DFT results

| Crystal | Case | Method | Remark | Result |
|---|---|---|---|---|
| pristine (101̄0) surface of wurtzite ZnO | ordered monolayer of the amine C6H7N (R-NH2 → RNH2*, R = phenyl), 2.98 × 10¹⁴ molecules/cm², 1 per cell | r2SCAN+rVV10 on rev-vdW-DF2 geometries | not checked against measurements | reaction energy per molecule (from the uncoated surface and the gas, negative if favourable) -1.79 eV |
| bare tetragonal SrTiO3(001), SrO-ended | ordered monolayer of the phosphonic acid C4H11O3P (R-PO(OH)2 → RPO3H* + H*, R = butyl, H* on a surface anion), 2.2 × 10¹⁴ molecules/cm², 2 per cell | optB88-vdW on rev-vdW-DF2 geometries | not checked against measurements; protons moved, so the layer isn't quite the equation's product; includes a rearrangement of the surface | reaction energy per molecule (from the uncoated surface and the gas, negative if favourable) -3.97 eV |
| bare Ir(111) | ordered monolayer of the carboxylic acid C5H10O2 (R-COOH → RCOO* + ½ H2, R = butyl), 5.24 molecules per nm², 1 per cell | optB88-vdW on rev-vdW-DF2 geometries | not checked against measurements; a thicker slab probably binds a little more strongly | reaction energy per molecule (from the uncoated surface and the gas, negative if favourable) -1.22 eV |
| α-Al₂O₃ (surface orientation (11̄02), no adsorbates) | ordered monolayer of the phosphonic acid C6H7O3P (R-PO(OH)2 → RPO3H* + H*, R = phenyl, H* on a surface anion), 2.74 × 10¹⁴ molecules/cm², 2 per cell | rev-vdW-DF2 | not checked against measurements; protons moved, so the layer isn't quite the equation's product | reaction energy per molecule (from the uncoated surface and the gas, negative if favourable) -4.32 eV; reaction energy per area (from the uncoated surface and the gas, negative if favourable) -11.8 eV/nm² |
| unmodified TiN (100) surface | ordered monolayer of the phosphonic acid C18H39O3P (R-PO(OH)2 → RPO3H* + ½ H2, R = octadecyl), 4.48 × 10¹⁴ molecules/cm², 2 per cell | rev-vdW-DF2 | not checked against measurements | reaction energy per molecule (from the uncoated surface and the gas, negative if favourable) -4.55 eV; reaction energy per area (from the uncoated surface and the gas, negative if favourable) -20.4 eV/nm²; work function of the uncoated surface 3.20 eV |
| unmodified GaN (101̄0) surface | ordered monolayer of the thiol C12H10S (R-SH → RS* + H*, R = biphenyl-4-yl, H* on a surface anion), 4.06 × 10¹⁴ molecules/cm², 2 per cell | r2SCAN+rVV10 on rev-vdW-DF2 geometries | not checked against measurements | reaction energy per molecule (from the uncoated surface and the gas, negative if favourable) -3.59 eV |
| clean Ti(0001) single-crystal surface | ordered monolayer of the thiol C4H10S (R-SH → RS* + ½ H2, R = butyl), 4.49 × 10¹⁴ molecules/cm², 1 per cell | BEEF-vdW on rev-vdW-DF2 geometries | not checked against measurements; r2SCAN+rVV10's magnetism here may be an artefact; without spin, though the layer may be magnetic | reaction energy per molecule (from the uncoated surface and the gas, negative if favourable) -2.64 eV |
| α-quartz SiO2(0001) with 9.7 geminal silanols per nm² | ordered monolayer of the aminosilane C15H36N2Si (O-H* + R-SiMe2(NMe2) → O-SiMe2R* + HNMe2, R = 11-aminoundecyl), 1.95 molecules per nm², 2 per cell | rev-vdW-DF2 | not checked against measurements | reaction energy per molecule (from the uncoated surface and the gas, negative if favourable) -1.26 eV; reaction energy per area (from the uncoated surface and the gas, negative if favourable) -2.5 eV/nm² |
| uncoated beta-Ga₂O₃(010) | ordered monolayer of the carboxylic acid C7H6O2 (R-COOH → RCOO* + H*, R = phenyl, H* on a surface anion), 4.37 × 10¹⁴ molecules/cm², 3 per cell | rev-vdW-DF2 | not checked against measurements; the uncoated surface has a lower, rebuilt form | reaction energy per molecule (from the uncoated surface and the gas, negative if favourable) -2.67 eV; reaction energy per area (from the uncoated surface and the gas, negative if favourable) -11.7 eV/nm² |
| unmodified NiAl (110) surface | ordered monolayer of the phosphonic acid C11H25O3P (R-PO(OH)2 → RPO3H* + ½ H2, R = undecyl), 3.46 × 10¹⁴ molecules/cm², 2 per cell | optB88-vdW on rev-vdW-DF2 geometries | not checked against measurements | reaction energy per molecule (from the uncoated surface and the gas, negative if favourable) -3.59 eV |
| unmodified AlN (101̄0) surface | ordered monolayer of the phosphonic acid C10H6F17O3P (R-PO(OH)2 → RPO3H* + H*, R = 1H,1H,2H,2H-perfluorodecyl, H* on a surface anion), 2.59 × 10¹⁴ molecules/cm², 2 per cell | r2SCAN+rVV10 on rev-vdW-DF2 geometries | not checked against measurements; protons moved, so the layer isn't quite the equation's product | reaction energy per molecule (from the uncoated surface and the gas, negative if favourable) -7.52 eV |
| clean monoclinic ZrO₂(001) | ordered monolayer of the amine C12H27N (R-NH2 → RNH2*, R = dodecyl), 2.48 × 10¹⁴ molecules/cm², 2 per cell | r2SCAN+rVV10 on rev-vdW-DF2 geometries | not checked against measurements; the surface may rebuild to a lower form; includes a rearrangement of the surface | reaction energy per molecule (from the uncoated surface and the gas, negative if favourable) -2.57 eV |
| clean Pt(111) single-crystal surface | ordered monolayer of the thiol C11H24OS (R-SH → RS* + ½ H2, R = 11-hydroxyundecyl), 4.28 × 10¹⁴ molecules/cm², 2 per cell | r2SCAN+rVV10 on rev-vdW-DF2 geometries | not checked against measurements | reaction energy per molecule (from the uncoated surface and the gas, negative if favourable) -2.69 eV; work function of the uncoated surface 5.84 eV |
| bare rutile GeO2(110) | ordered monolayer of the sulfonic acid C12H26O3S (R-SO3H → RSO3* + H*, R = dodecyl, H* on a surface anion), 2.8 molecules per nm², 1 per cell | r2SCAN+rVV10 on rev-vdW-DF2 geometries | not checked against measurements; sensitive to the slab's thickness | reaction energy per molecule (from the uncoated surface and the gas, negative if favourable) -3.60 eV |
| bare rutile SnO₂(110) | ordered monolayer of the phosphonic acid C2H7O3P (R-PO(OH)2 → RPO3H* + H*, R = ethyl, H* on a surface anion), 2.33 × 10¹⁴ molecules/cm², 1 per cell | BEEF-vdW on rev-vdW-DF2 geometries | not checked against measurements; sensitive to the slab's thickness; protons moved, so the layer isn't quite the equation's product | reaction energy per molecule (from the uncoated surface and the gas, negative if favourable) -3.18 eV |
| bare tetragonal W₂N(001), of the β-Mo₂N type | ordered monolayer of the carboxylic acid C9H18O2 (R-COOH → RCOO* + ½ H2, R = octyl), 5.46 × 10¹⁴ molecules/cm², 1 per cell | rev-vdW-DF2 | not checked against measurements; the uncoated surface has a lower, rebuilt form | reaction energy per molecule (from the uncoated surface and the gas, negative if favourable) -3.44 eV; reaction energy per area (from the uncoated surface and the gas, negative if favourable) -18.8 eV/nm² |
| clean Au(111) single-crystal surface | ordered monolayer of the alcohol C18H38O (R-OH → RO* + ½ H2, R = octadecyl), 3.92 × 10¹⁴ molecules/cm², 2 per cell | optB88-vdW on rev-vdW-DF2 geometries | not checked against measurements; without the herringbone reconstruction | reaction energy per molecule (from the uncoated surface and the gas, negative if favourable) -1.26 eV |
| clean Co(0001) single-crystal surface | ordered monolayer of the alcohol C12H26O (R-OH → RO* + ½ H2, R = dodecyl), 3.81 × 10¹⁴ molecules/cm², 1 per cell | BEEF-vdW on rev-vdW-DF2 geometries | not checked against measurements | reaction energy per molecule (from the uncoated surface and the gas, negative if favourable) -1.29 eV; work function of the uncoated surface 5.14 eV |
| clean Pd(111) single-crystal surface | ordered monolayer of the amine C10H6F17N (R-NH2 → RNH2*, R = 1H,1H,2H,2H-perfluorodecyl), 3.81 × 10¹⁴ molecules/cm², 1 per cell | optB88-vdW on rev-vdW-DF2 geometries | not checked against measurements; r2SCAN+rVV10's magnetism here may be an artefact | reaction energy per molecule (from the uncoated surface and the gas, negative if favourable) -2.13 eV |
| bare WC(0001), ending in W | ordered monolayer of the thiol C12H26S (R-SH → RS* + ½ H2, R = dodecyl), 5.47 × 10¹⁴ molecules/cm², 2 per cell | optB88-vdW on rev-vdW-DF2 geometries | not checked against measurements | reaction energy per molecule (from the uncoated surface and the gas, negative if favourable) -3.47 eV |
| clean Cu(110) single-crystal surface | ordered monolayer of the thiol C8H18S (R-SH → RS* + ½ H2, R = octyl), 5.58 × 10¹⁴ molecules/cm², 1 per cell | optB88-vdW on rev-vdW-DF2 geometries | not checked against measurements; without the metal adatoms that real thiolates bind; a thicker slab binds a little more weakly | reaction energy per molecule (from the uncoated surface and the gas, negative if favourable) -2.37 eV |
| clean Ta(110) single-crystal surface | ordered monolayer of the sulfonic acid C6H6O3S (R-SO3H → RSO3* + ½ H2, R = phenyl), 5.21 × 10¹⁴ molecules/cm², 2 per cell | BEEF-vdW on rev-vdW-DF2 geometries | not checked against measurements; a packing with broken molecules is lower, so the layer may not last | reaction energy per molecule (from the uncoated surface and the gas, negative if favourable) -1.77 eV |
| clean W(110) single-crystal surface | ordered monolayer of the sulfonic acid C18H38O3S (R-SO3H → RSO3* + ½ H2, R = octadecyl), 4.72 × 10¹⁴ molecules/cm², 1 per cell | rev-vdW-DF2 | not checked against measurements | reaction energy per molecule (from the uncoated surface and the gas, negative if favourable) -3.98 eV; reaction energy per area (from the uncoated surface and the gas, negative if favourable) -18.8 eV/nm²; work function of the uncoated surface 5.07 eV |
| clean Ni(111) single-crystal surface | ordered monolayer of the carboxylic acid C3H6O2 (R-COOH → RCOO* + ½ H2, R = ethyl), 4.81 × 10¹⁴ molecules/cm², 1 per cell | optB88-vdW on rev-vdW-DF2 geometries | not checked against measurements | reaction energy per molecule (from the uncoated surface and the gas, negative if favourable) -1.18 eV |
| adsorbate-free anatase TiO₂(101) | ordered monolayer of C6H6O (R-OH → RO* + H*, R = phenyl, H* on a surface anion), 5.17 × 10¹⁴ molecules/cm², 2 per cell | rev-vdW-DF2 | not checked against measurements | reaction energy per molecule (from the uncoated surface and the gas, negative if favourable) -1.03 eV; reaction energy per area (from the uncoated surface and the gas, negative if favourable) -5.3 eV/nm² |
| bare ZrN(100) | ordered monolayer of the thiol C4H10S (R-SH → RS* + ½ H2, R = butyl), 3.18 molecules per nm², 1 per cell | r2SCAN+rVV10 on rev-vdW-DF2 geometries | not checked against measurements | reaction energy per molecule (from the uncoated surface and the gas, negative if favourable) -2.37 eV; work function of the uncoated surface 2.28 eV |
| unpassivated θ-TaN(0001), Ta-terminated | ordered monolayer of the carboxylic acid C5H10O2 (R-COOH → RCOO* + ½ H2, R = butyl), 3.84 × 10¹⁴ molecules/cm², 2 per cell | optB88-vdW on rev-vdW-DF2 geometries | not checked against measurements; the uncoated surface has a lower, rebuilt form; a carboxylate has bent over, and binds through its carbon too | reaction energy per molecule (from the uncoated surface and the gas, negative if favourable) -3.70 eV |
| bare CoSi2(111), ending in a Si-Co-Si trilayer | ordered monolayer of the thiol C12H26S (R-SH → RS* + ½ H2, R = dodecyl), 5.47 × 10¹⁴ molecules/cm², 2 per cell | optB88-vdW on rev-vdW-DF2 geometries | not checked against measurements | reaction energy per molecule (from the uncoated surface and the gas, negative if favourable) -1.55 eV |
| clean Mo(110) single-crystal surface | ordered monolayer of the alcohol C8H18O (R-OH → RO* + ½ H2, R = octyl), 4.09 × 10¹⁴ molecules/cm², 2 per cell | BEEF-vdW on rev-vdW-DF2 geometries | not checked against measurements | reaction energy per molecule (from the uncoated surface and the gas, negative if favourable) -1.90 eV; work function of the uncoated surface 4.80 eV |
| clean Al(111) single-crystal surface | ordered monolayer of the alcohol C12H26O (R-OH → RO* + ½ H2, R = dodecyl), 4.84 × 10¹⁴ molecules/cm², 1 per cell | optB88-vdW on rev-vdW-DF2 geometries | not checked against measurements; a thicker slab binds a little more weakly | reaction energy per molecule (from the uncoated surface and the gas, negative if favourable) -2.42 eV |
| OH-saturated 4H-SiC(0001), each outermost Si carrying one OH | ordered monolayer of the aminosilane C10H16F9NSi (O-H* + R-SiMe2(NMe2) → O-SiMe2R* + HNMe2, R = 1H,1H,2H,2H-perfluorohexyl), 2.44 × 10¹⁴ molecules/cm², 1 per cell | rev-vdW-DF2 | not checked against measurements; on the hexagonally stacked one of this polytype's two terraces | reaction energy per molecule (from the uncoated surface and the gas, negative if favourable) -0.53 eV; reaction energy per area (from the uncoated surface and the gas, negative if favourable) -1.3 eV/nm² |
| bare monoclinic HfO2(001) | ordered monolayer of the carboxylic acid C12H25NO2 (R-COOH → RCOO* + H*, R = 11-aminoundecyl, H* on a surface anion), 2.53 molecules per nm², 2 per cell | r2SCAN+rVV10 on rev-vdW-DF2 geometries | not checked against measurements; the surface may rebuild to a lower form; includes a rearrangement of the surface | reaction energy per molecule (from the uncoated surface and the gas, negative if favourable) -3.77 eV |